{"compound": "4H-SiC", "space_group": "P63mc", "system": "vanadium (V, which isn't a vacancy) on Si's site, on the quasi-cubic site of Si, net spin 0 μB at charge +1 and 1 μB at charge 0", "method": "r²SCAN + one-dimensional multiphonon theory with HSE06 coupling", "remark": "such values missed their lab check badly, and real capture can be far faster", "hole capture cross section by direct multiphonon emission at 300 K for the defect in charge state 0 [cm²]": 1.1e-18}
{"compound": "amorphous-phase Al3O3N", "system": "reaction Al-O + H2O → Al-OH + H-O of one molecule with one Al-O bond, one representative 1.79 Å bond, attacked Al coordinated by 2 O and 2 N, leaving O by 3 Al at 89° and 131° to that bond", "method": "transition-state theory on r²SCAN+rVV10", "remark": "not checked against measurements; a learned potential made the glass; other bonds change too; the search is unsure in glasses with a metal; rough, as the saddle's unstable mode wasn't resolved; the attacked bond doesn't fully break; no tunnelling or back reaction", "log10 of the number of reactions per bond per second at 400 °C when equilibrated with the gas at 1 bar": -9.3, "log10 of the number of reactions per bond per second at 900 °C when equilibrated with the gas at 1 bar": -3.5}
{"compound": "polar orthorhombic (Pca21) ZrO2 with La on 6.25% of the cation sites and compensating vacancies on 1.56% of the O sites", "system": "(001) film at -1% biaxial strain, one quasi-random Zr30La2O63 cell", "method": "r2SCAN", "remark": "not checked against measurements", "tr(ε^S)/3 (static, relative)": 26.1, "static relative permittivity ε_r along the film normal at constant strain": 29.4, "mean optical dielectric constant": 4.99, "low-frequency dielectric constant along [100], the long axis, at constant strain": 22.2, "static relative permittivity ε_r along the b axis at constant strain": 26.7, "static dielectric constant parallel to the polarization axis c at constant strain": 29.4}
{"compound": "an O vacancy with added 2 H near the interface of amorphous SiO2 on amorphous InGaZnO4 (model 2)", "system": "5.7 Å into the amorphous SiO2 from interface 2", "method": "r2SCAN", "remark": "one site in one model; not checked against measurements", "binding energy of 2 H atoms relative to separate interstitials 5.0 Å into amorphous SiO2 (positive if bound), Fermi level at the amorphous InGaZnO4 conduction-band edge [eV]": 2.02}